Calculated properties

hexagonal CsVCl₃ (112̄0) (space group P6₃/mmc), 7.2 Å thick film by r²SCAN+rVV10 (remark: not the ground state) => ionization potential (IP) 3.58 eV